* the gas-phase dissociative ionization e⁻ + PbF2 → PbF + F⁺ + 2 e⁻: r2SCAN-D4//ωB97X-D3(BJ) (remark: not checked against measurements) reaction threshold energy from thermochemistry at 0 K 22.01 eV
* TiCl3⁻ + F dissociation channel of electron attachment to an isolated TiFCl3 molecule: r2SCAN-D4//ωB97X-D3(BJ) (remark: not checked against measurements) reaction threshold energy from thermochemistry at 0 K 3.93 eV